Computed values

* Au3GeBi2 (I4/mmm): DFT-HSE06 density of states N(E) averaged over approximately EF ± 0.2 eV 0.379 states/eV per atom
* Mo2CSi (P63/mmc), at the lattice parameters of Ti2CSi: mBEEF density of states N(E) averaged over approximately EF ± 0.2 eV 0.607 states/eV per atom